Simulation summary

formula	symmetry	case	method	remark	result
hexagonal ZrTaSe2	P-6m2	-	SevenNet-0 (machine-learned potential)	-	modulus of rigidity (Hill average) 28.48 GPa; VRH-averaged elastic modulus E 76.34 GPa; elastic stiffness c11 95.57 GPa; elastic stiffness c12 51.03 GPa; elastic stiffness c13 42.57 GPa; elastic stiffness c33 335.2 GPa
monoclinic Al2LaYO6	P2_1/c	-	SevenNet-l3i5 (machine-learned potential)	-	modulus of rigidity (Hill average) 50.86 GPa; VRH-averaged elastic modulus E 131.3 GPa; νH 0.290; longitudinal wave velocity of the polycrystalline aggregate 6.080 km s⁻¹; vt (polycrystal) 3.305 km s⁻¹; θD from elastic constants 461.3 K
trigonal MoNb5C3N3	P3m1	-	DFT (PBEsol)	-	DOS within ~0.4 eV of EF 0.429 states/eV per atom
tetragonal Ni5PtFe2	P4/mmm	-	PET-OMat-S (machine-learned potential)	-	volume per atom 11.7 A^3/atom
orthorhombic Cr3Ge	Cmmm	-	r2SCAN meta-GGA	doubtful: it includes the strain energy of another functional's geometry	E_form 0.43 eV atom⁻¹
trigonal GeSi2	P3m1	ε_biax = -1.6% in the (11-20) plane	GFN1-xTB (tight binding)	without LO-TO splitting	top zone-centre optical mode 456 cm-1
rhombohedral GaScMgO4	R3m	ε_biax = +1.5% in the (0001) plane	r2SCAN meta-GGA	-	volume per atom 11.5 A^3/atom
monoclinic Ge3S2Se2Te2	C2/m	-	rev-vdW-DF2	-	E_form -0.11 eV atom⁻¹